DFT results

LDA run on ordered PbS0.5Se0.25Te0.25 (Cm) (remark: doubtful: it includes the strain energy of another functional's geometry) finished: formation energy = -0.47 eV/atom
HSE06@PBE run on indium monoselenide (R3m) finished: calculated min. direct gap = 0.890 eV; vs experimental value: smallest direct gap 1.35 eV (rhombohedral)
PBEsol run on (11-20) LiNbO3-type lithium tantalate surface, 5.1 Å thick layer finished: CBM depth below vacuum = 2.37 eV
EAM (force field) run on (10-10) MgCo2 surface (P6_3/mmc), 4.1 Å thick layer finished: surface formation energy = 1.09 J/m²
PBEsol run on (11-20) NbSiC2 surface (R3m), 8.0 Å thick layer finished: surface formation energy = 1.94 J/m²
LDA run on In3PAsSb (Imm2) finished: calculated energy band gap = 0.00 eV
SCAN run on CSi3 (Cm) finished: calculated energy band gap = 0.00 eV
r2SCAN+D3(BJ) run on HfTiS4 (P3m1), V substituting for Ti, 1 in 4 finished: substitution energy = 1.83 eV
PBEsol run on Li6MgF8 (Fm-3m), neutral F vacancy (6-fold site), 30-atom cell finished: mean outward displacement of first-shell atoms from the defect site = 0.052 Å, largest atomic shift in the host crystal = 0.066 Å
vdW-DF-cx run on CaIn (I4/mmm) finished: near-Fermi-level density of states (DOS, window half-width ≈ 0.4 eV) = 0.445 states/eV per atom
MACE-MPA-0 (machine-learned potential) run on ordered Cd0.5Zn0.5Se0.75Te0.25 (Pmm2), P at the Se position (site 2 of 2), on 1 of 12 sublattice sites finished: substitution energy = 1.12 eV
SCAN run on Au4N3BrCl2 (C2) (remark: doubtful: it includes the strain energy of another functional's geometry) finished: ΔE_mix vs. C2 Au4N3Cl3 and C2 Au4N3Br3 = -8.744 meV per atom